Calculated properties

Compound, Case, Method, Remark, Result
bixbyite In2O3, "defect pair of a Hf atom occupying an In lattice site and the O self-interstitial, charge state -1, at the In site coordinated by 6 O at 2.13–2.23 Å", r²SCAN, -, "Bader charge on a single O atom at 1.0 Å from the defect centre -1.27 e; O Bader charge (mean of 3 atoms, 2.1 Å from defect centre) -1.30 e; Bader charge on a single O atom at 2.6 Å from the defect centre -1.33 e; In Bader charge (mean of 3 atoms, 2.8 Å from defect centre) 1.96 e; Bader charge on a single O atom at 3.0 Å from the defect centre -1.32 e; Bader charge on a single O atom at 3.2 Å from the defect centre -1.28 e"
"octafluorocyclobutane adsorbed on hydroxylated α-Al2O3(0001), with 15.3 bridging OH per nm²", "adsorbed as the whole molecule, 0.73 per square nanometre", r2SCAN+rVV10, -, net Bader charge of the adsorbate -0.02 e; adsorption-induced vacuum level shift 0.01 eV
C guest atom in an interstitial hole of the asymmetric 22° (10 -9 -1 7)/(5 -11 6 7) grain boundary of A3 (hcp) Ru, "site at rank 53 of 101 in descending stability according to a machine-learned interatomic potential, solute atoms per area 0.84 nm⁻²", RPBE, not checked against measurements, "segregation energy, E_seg = E(segregated) − E(most stable site in bulk Ru) -0.68 eV"
Σ3 (22-1)/(001)[1-10] asymmetric tilt grain boundary in CsCl-type RuAl, -, r²SCAN, not checked against measurements, GB energy 1.312 J m⁻²; excess volume per unit interface area 0.32 angstrom
amorphous SiO2 with 4.1 OH per nm², "C atom (in C8H18MoN2; bonded to 3 H and C; one of 6 alike) of the adsorbed product of the step O-H* + O-Mo(NtBu)2(NMe2)* → (O)2Mo(NtBu)2* + HNMe2 (earlier: Mo(NtBu)2(NMe2)2 binds at O-H and loses NMe2 as HNMe2), coverage 0.69 per nm²", PBEsol ΔSCF on r2SCAN+rVV10 geometries, "not checked against measurements; one small patch, and a learned potential made the glass; the surface is metastable, as it has a lower form; the product may have lower forms", core-level C 1s binding-energy shift (relative to C bonded to 3 H and C in gaseous Mo(NtBu)2(NMe2)2) 0.06 eV
the gas-phase protolysis Ni(CH2CHCH2)2 + N2H4 → Ni(CH2CHCH2)(NH2NH) + CH3CHCH2, -, ωB97X-D3(BJ), -, "length of the newly formed Ni–N bond in the first product 1.85 angstrom; Mayer bond order of the new Ni-N bond in the first product 1.30; Hirshfeld stockholder charge on the first product's nickel atom 0.09 e; H-C distance (new bond, second product) 1.10 angstrom; Mayer's bond order for the new hydrogen-carbon bond in the second-listed product 0.96"
clean TiN (100) facet, "MoOCl4 adsorbed on a full inhibitor layer of bis(dimethylamino)dimethylsilane (bound by SiMe2(NMe2)2 → SiC4H12N* + C2H6N*; 1.1 per nm²), 1.78 nm² supercell, gas pressure 10 Pa", transition-state theory on optB88-vdW//r2SCAN+rVV10, not checked against measurements; with estimated vibrations, "common logarithm of the fraction of sites occupied by the intact molecule at equilibrium at 400 °C, disregarding reactions 0.0"
"Mo (110), bare", "bis(diethylamino)silane adsorbed on a full inhibitor layer of (dimethylamino)trimethylsilane (bound by SiMe3(NMe2) → SiC5H14N* + ½ H2; 2.0 per nm²), 1.54 nm² supercell, gas pressure 10 Pa", transition-state theory on optB88-vdW//r2SCAN+rVV10, not checked against measurements; with estimated vibrations, "common logarithm of the fraction of sites occupied by the intact molecule at equilibrium at 250 °C, disregarding reactions -8.2"
P4mm BaTiO3(001) ferroelectric capacitor with RuO2-terminated SrRuO3(001) top and bottom electrodes in short circuit, "17 cation planes thick, ending in BaO, cubic perovskite SrRuO3 strained to fit the film, abrupt single-domain model, with La in place of all the outermost cations at its top interface, polarized away from the top interface, planes counted from the interface that the polarization points away from", r2SCAN+rVV10, not checked against measurements, average Bader charge of the cations in cation plane 13 1.56 e; average Bader charge of the cations in cation plane 14 2.29 e; average Bader charge of the cations in cation plane 15 1.56 e; average Bader charge of the cations in cation plane 16 2.28 e; average Bader charge of the cations in cation plane 17 1.56 e
fragmentation of an isolated IrF(CO) molecule into IrF⁻ and CO upon electron attachment, -, CCSD(T)//ωB97X-D3(BJ), not checked against measurements, thermodynamic threshold energy at 0 K 0.86 eV
cuprostibite (Cu2Sb), -, RPBE, not checked against measurements, "areal ballistic conductance for transport normal to the (001) plane 0.598 ×10¹⁵ S/m²; areal ballistic conductance for transport normal to the (100) plane 0.677 ×10¹⁵ S/m²; areal ballistic conductance for transport normal to the (110) plane 0.660 ×10¹⁵ S/m²; areal ballistic conductance for transport normal to the (101) plane 0.647 ×10¹⁵ S/m²; areal ballistic conductance for transport normal to the (111) plane 0.651 ×10¹⁵ S/m²; mean ballistic G/A, averaged over all planes 0.647 ×10¹⁵ S/m²"
heavily doped β-Ga2O3 (C2/m) in which Al occupies 1.67% of the Ga positions (N_Al = 6.3×10²⁰ cm⁻³), "periodic array of neutral dopants, site beside 6 O, at the undoped r2SCAN lattice, a competing form, moved to the site beside 4 O, site symmetry m", r²SCAN, not checked against measurements, energy relative to the preferred form with site symmetry m 0.06 eV; mean radius R_1 of the first coordination shell of Al 1.773 angstrom; distance from Al to its closest neighboring atom 1.764 angstrom; longest Al nearest-neighbor bond length 1.799 angstrom; displacement of the Al atom from its ideal lattice site 0.01 angstrom